Calculated properties

NdNiAl2 (space group Cmcm, #63), uniaxial strain ε = +2% along [001] by DFT-PBEsol -> lattice parameter a 4.042 Å, b-axis lattice constant 10.31 Å, c-axis lattice parameter 7.049 Å, crystal density 5.808 g/cc, mean nearest-neighbour distance 2.532 Å, shortest Al–neighbor distance in the first coordination shell 2.452 Å
MgAg4Sn (space group F-43m, #216) by PET-OMat-S (machine-learned potential) -> polycrystalline shear modulus in the Voigt-Reuss-Hill approximation 23.22 GPa, polycrystalline Young's modulus (Hill) 62.77 GPa, elastic stiffness constant C11 89.77 GPa, elastic stiffness constant C12 60.64 GPa, elastic stiffness constant C44 31.75 GPa, Hill-averaged Poisson ratio 0.351
perovskite KTaO3, sheared by +2.25% between the [110] and [001] axes by DFT-PBEsol -> E(ε) − E(0) 2.004 meV/atom, tangential stress 2.239 GPa
AlTe2 (space group P-1, #2) by r²SCAN+D3(BJ) -> average volume per atom 33.1 A^3/atom
full-Heusler MnNi2Sb, uniaxial strain ε = -1% along [001] by DFT-PBEsol -> crystal density 9.176 g/cc, mean nearest-neighbour distance 2.586 Å, shortest Sb–neighbor distance in the first coordination shell 2.586 Å, maximum first-shell Sb–neighbour separation r_max 2.586 Å, average Poisson strain 0.517 %
La2Au2Cu (space group C2/m, #12) by DFT-r2SCAN -> calculated band-gap energy 0.00 eV
CdPb4S5 (space group I4/mmm, #139), under uniaxial strain of +2% in the [100] direction, other dimensions fixed by evGW@r²SCAN -> calculated band-gap energy 1.29 eV
MnNi2Al3 (space group P4/mmm, #123) by WC -> net magnetization 0.00 μB/atom